Calculated properties

With r2SCAN + spin-orbit coupling, we obtain for Ba3NaO6Sb (R-3c) a magnitude of the valence-band spin splitting of 0.00 meV, a valence-band spin-splitting constant of 0.00 eV Å, a CB spin splitting of 0.00 meV and a conduction-band spin-splitting constant α of 0.00 eV Å.
Calculations on C5H5N6NaO (P21/c) with r2SCAN + spin-orbit coupling yield a magnitude of the valence-band spin splitting of 0.00 meV, a valence-band spin-splitting constant of 0.00 eV Å, a CB spin splitting of 0.00 meV and a conduction-band spin-splitting constant α of 0.00 eV Å.
Calculations on Ca2Al2O5 (Fmmm) with r2SCAN + spin-orbit coupling yield a magnitude of the valence-band spin splitting of 0.00 meV, a valence-band spin-splitting constant of 0.00 eV Å, a CB spin splitting of 0.00 meV and a conduction-band spin-splitting constant α of 0.00 eV Å.
With r2SCAN + spin-orbit coupling, we obtain for FO2Sb (Cc) a magnitude of the valence-band spin splitting of 4 meV and a CB spin splitting of 0.00 meV.